Calculated properties

DD-PBE0 on HSE06 geometries gives the complex formed by substitutional Au and O at an interstitial site (Au_Si–Oᵢ) in diamond cubic elemental silicon (charge 0, spin 1/2, about Cs symmetry, nucleus: Au with 4 Si at 2.37 to 2.43 Å, part of the defect, 2.42 Å from the atom with the most spin) (remark: transition-metal guests' couplings missed their lab check) an isotropic ¹⁹⁷Au hyperfine coupling a of -38.6 MHz and an axial ¹⁹⁷Au hyperfine coupling b (A∥ = a + 2b) of 17.8 MHz.